DFT results

r2SCAN+U run on InCr2Mo5O12 [R3, No. 146] finished: net magnetization = 0.1 μ_B/atom
r²SCAN run on Mn2CuGa [P4/mmm, No. 123] finished: net magnetization = 0.0 μ_B/atom